Simulation summary

crystal & symmetry & lab value & theory & bulk modulus B [GPa] \\
\hline
Sr$_3$PbCl$_8$ & I4/mmm & - & r²SCAN & 39 \\
Ti$_3$GeC$_2$ MAX phase & - & bulk modulus 169 GPa (sound velocities) & r²SCAN & 188 \\